First-principles data

According to r2SCAN, Cu2GeSeS2 (space group Imm2) has a formation energy from the elements of -0.4 eV atom⁻¹.
According to r2SCAN, a (20-23) slab of HfNTi2 (space group P63/mmc, No. 194) has a surface energy σ of 2.1 J/m2.
According to r2SCAN, B2GaMn2 (space group Cmmm, No. 65) has a maximum local magnetic moment of 2.81 μB, a magnetization of 0.00 T, an absolute value of the spin polarization at E_F of 0.00 % and a magnetic energy difference ΔE = E_other − E_FM (lowest-energy other order) of -123 meV per magnetic atom.
According to G₀W₀@r²SCAN, O7Pb3Ti2 (space group I4/mmm, No. 139) has a calculated E_g (G0W0) of 2.83 eV.
According to PBEsol, a (331) slab of AlCuLiMg (space group F-43m, No. 216) has a surface energy σ of 1.1 J/m2.
At the r²SCAN+rVV10 level, O3Pb2Rb2 (space group I213, No. 199) shows a ρ of 6.46 g/cm³, a formation energy ΔE_cp relative to the most competing phases of -55 meV/atom and an atomization energy per atom of 3.74 eV atom⁻¹.
According to r2SCAN, Hf4CN (space group I41md) has an average volume per atom of 16 A^3/atom.
According to r2SCAN, La2O6RhZn (space group P21/c, No. 14) has a shear modulus of 58 GPa and a Young's modulus of 156 GPa.
According to r²SCAN+rVV10, a (10-13) slab of SnTe2Tl (space group P-3m1, No. 164) has a surface energy σ of 0.4 J/m2.
According to r2SCAN, La3SnC (space group Pm-3m) has a formation energy from the elements of -0.6 eV atom⁻¹.
At the r2SCAN level, the (101) surface of UVC2 (space group Pnma) shows a surface energy σ of 2.6 J/m2.
At the HSE06 level, La2OSe2 (space group P21/c, No. 14) shows a calculated minimum direct energy gap of 3.02 eV, a calculated band gap with SOC of 2.90 eV, a ρ of 6.10 g/cm³ and a formation energy ΔE_cp relative to the most competing phases of -1 meV/atom.
According to r2SCAN, Sc5Se4Si (space group I4/m, No. 87) has a formation energy from the elements of -1.7 eV atom⁻¹.
According to HSE06, CuHg2GaTe4 (space group I-4) has a calculated E_g of 0.6 eV.
At the r2SCAN level, a (100) slab of N4OTi8 (space group P-4m2, No. 115) shows a F adsorption energy (r2SCAN) of -2.816 eV.
According to r2SCAN, GdO6RhSr3 (space group R-3c, No. 167) has an elongation of the crystal's equilibrium form of 1.81, a flatness of the equilibrium crystal shape of 1, an area fraction of the dominant facet family in the Wulff shape of 51 %, a weighted surface energy γ̄ (Wulff shape) of 1.15 J/m2, an E_f of a 5 nm nanoparticle of -2.642 eV atom⁻¹ and a sphericity of the Wulff shape of 0.897.